* L12 ScAl3 in Pm-3m, (111) surface, 7.1 Å film: DFT (LDA) D(E) averaged from about 0.2 eV below to about 0.2 eV above EF 0.580 states/eV per atom
* ordered Hf0.5Ti0.5C in R-3m, No. 166: DFT-PBEsol D(E) averaged from about 0.2 eV below to about 0.2 eV above EF 0.149 states/eV per atom
* Co1 Ge1 Ni1 Si1 in P21, No. 4, (001) surface, 9.2 Å thin film: DFT-PBEsol D(E) averaged from about 0.2 eV below to about 0.2 eV above EF 0.483 states/eV per atom
* ordered Hf0.5Zr0.5C in P4/mmm, No. 123, (110) surface, 9.4 Å thin film: DFT-PBEsol D(E) averaged from about 0.2 eV below to about 0.2 eV above EF 0.171 states/eV per atom
* ordered Ta0.5Nb0.5N in Pmm2, No. 25: BLYP D(E) averaged from about 0.2 eV below to about 0.2 eV above EF 0.089 states/eV per atom
* Pt3 Sc2 Si2, (010)-cut slab, approximately 9 Å thick, with Zr on the outermost Sc sites: DFT-PBE D(E) averaged from about 0.2 eV below to about 0.2 eV above EF 0.355 states/eV per atom
* ordered Cs0.5Rb0.5, (010)-cut slab, slab thickness of about 13 Å, indexed in the ordered cell, Cs atoms nearest the surface replaced with Ba: PBE+D3(BJ) D(E) averaged from about 0.2 eV below to about 0.2 eV above EF 1.574 states/eV per atom
* rock-salt hafnium mononitride in Fm-3m, No. 225, (001) surface, 18.0 Å thin film: DFT-PBEsol D(E) averaged from about 0.2 eV below to about 0.2 eV above EF 0.292 states/eV per atom
* C1 Hf1 N1 Ti1 in R3m, No. 160, (11-20) surface, 6.3 Å thin film: DFT-PBEsol (remark: doubtful) D(E) averaged from about 0.2 eV below to about 0.2 eV above EF 0.412 states/eV per atom
* Al3 Cu2 in C2/m, No. 12, (010) surface, 4.4 Å thin film: DFT-r2SCAN D(E) averaged from about 0.2 eV below to about 0.2 eV above EF 0.366 states/eV per atom
* Co1 Ni1 Si2 in Pmn21, No. 31, (010) surface, 5.1 Å thin film: DFT (LDA) D(E) averaged from about 0.2 eV below to about 0.2 eV above EF 0.904 states/eV per atom
* ordered Ta0.25Nb0.75N in Imm2, No. 44: DFT-r2SCAN D(E) averaged from about 0.2 eV below to about 0.2 eV above EF 0.170 states/eV per atom